DFT results

zinc-blende BP (F-43m), Se on P's site by DFT (r2SCAN) → Bader charge of the Se atom in charge state +1 -0.78 e
monoclinic B4C (Cm), Se at the C position (Se_C), Wyckoff 2a site, 6-fold coordinated by B, mean neighbour distance 1.74 Å by DFT (r2SCAN) → Bader charge of the Se atom in charge state +2 -0.94 e, Bader charge of the Se atom in charge state 0 -0.90 e, Bader charge of the Se atom in charge state -2 -0.82 e